Computed values

We ran r2SCAN on B impurity at the coincidence-matched Ru(0001)/Ta(110) (bcc) heterointerface (most stable interstitial site, one solute atom per 0.76 nm², matched at 6:5 surface cells, rotated by 19.5°, Ta strained by 0.2% and -1.8%) (remark: not checked against measurements; an idealized interface, with no sites tried inside the Ta) and found that its energy of the segregated solute minus that of the solute on an interstitial site in bulk Ru is -1.15 eV. When N at the (112̄2)[11̄00] symmetric tilt grain boundary of hcp Ru (one solute atom per 0.95 nm²) is calculated with PBEsol (remark: the same calculation in r2SCAN missed its lab check), the energy change on moving the solute from an interstitial site in bulk Ru to the most stable segregation site is -0.63 eV. When H at the coincidence interface of Ru(0001) with TiN(001) (most stable interstitial site, one solute atom per 1.01 nm², matched at 16:11 surface cells, rotated by 4.3°, TiN strained by 3.1% and -0.2%) is calculated with r2SCAN (remark: not checked against measurements; an idealized interface, with no sites tried inside the TiN), the energy of the segregated solute minus that of the solute on an interstitial site in bulk Ru is -0.14 eV.